Computed values

| formula | case | theory | effective coordination number of nitrogen | average bond length lav of N [Å] |
|---|---|---|---|---|
| wurtzite GaN with 12.5% Be and 12.5% Ti on the cation sublattice | zero external stress, random alloy modelled by one Ga36Be6Ti6N48 SQS | r2SCAN+rVV10 | 3.9 | 1.920 |
| wurtzite GaN with Mg on 4.17% of the cation sites and Zr on 4.17% of the cation sites | stress-free, one quasi-random Ga44Mg2Zr2N48 cell | r2SCAN+rVV10 | 4.0 | 1.954 |
| wurtzite AlN with 4.17% Zn and 2.08% V on the cation sublattice | zero external stress, random alloy modelled by one Al45Zn2VN48 SQS | r2SCAN+rVV10 | 3.9 | 1.890 |
| In-substituted wurtzite Ga0.75Sc0.25N (16.7% cation-site substitution) | zero external stress, random alloy modelled by one Ga28Sc12In8N48 SQS | r2SCAN+rVV10 | 3.8 | 2.007 |
| rock-salt AlN co-doped with 8.33 at.% Ca and 4.17 at.% Ta (cation basis) | zero external stress, random alloy modelled by one Al42Ca4Ta2N48 SQS | r2SCAN+rVV10 | 5.7 | 2.052 |
| wurtzite AlN with Ga on 16.7% of the cation sites and La on 16.7% of the cation sites | stress-free, one quasi-random Al32Ga8La8N48 cell | r2SCAN+rVV10 | 3.5 | 1.932 |
| Gd-substituted wurtzite Al0.75Sc0.25N (8.33% cation-site substitution) | zero external stress, random alloy modelled by one Al32Sc12Gd4N48 SQS | r2SCAN+rVV10 | 3.7 | 1.951 |
| sphalerite-structure Ga0.75Sc0.25N:Al (16.7 at.% of cations) | zero external stress, random alloy modelled by one Ga28Sc12Al8N48 SQS | r2SCAN+rVV10 | 3.9 | 1.968 |
| wurtzite GaN with Mg on 25% of the cation sites and Si on 25% of the cation sites | stress-free, one quasi-random Ga24Mg12Si12N48 cell | r2SCAN+rVV10 | 3.5 | 1.885 |
| rock-salt AlN co-doped with 8.33 at.% Zn and 8.33 at.% Zr (cation basis) | zero external stress, random alloy modelled by one Al40Zn4Zr4N48 SQS | r2SCAN+rVV10 | 5.8 | 2.053 |
| wurtzite AlN with 16.7% Ca and 16.7% Zr on the cation sublattice | (0001) growth plane, 0% biaxial strain, disorder represented by a single quasi-random Al32Ca8Zr8N48 supercell | r2SCAN+rVV10 | 3.5 | 1.948 |
| rock salt Ga0.75Sc0.25N with Y on 2.08% of the cation sites | stress-free, one quasi-random Ga35Sc12YN48 cell | r2SCAN+rVV10 | 5.9 | 2.146 |
| layered hexagonal phase of AlN containing beryllium at 4.17% and hafnium at 4.17% of the cation sites, constrained to stay flat | zero external stress, random alloy modelled by one Al44Be2Hf2N48 SQS | r2SCAN+rVV10 | 4.6 | 1.946 |
| sphalerite-structure Al0.83Sc0.17N:La (12.5 at.% of cations) | zero external stress, random alloy modelled by one Al34Sc8La6N48 SQS | r2SCAN+rVV10 | 3.5 | 1.949 |
| wurtzite AlN with Mg on 16.7% of the cation sites and V on 8.33% of the cation sites | stress-free, one quasi-random Al36Mg8V4N48 cell | r2SCAN+rVV10 | 3.8 | 1.898 |
| wurtzite AlN with 8.33% Ca and 8.33% Zr on the cation sublattice | (0001) growth plane, +3% biaxial strain, disorder represented by a single quasi-random Al40Ca4Zr4N48 supercell | r2SCAN+rVV10 | 3.7 | 1.944 |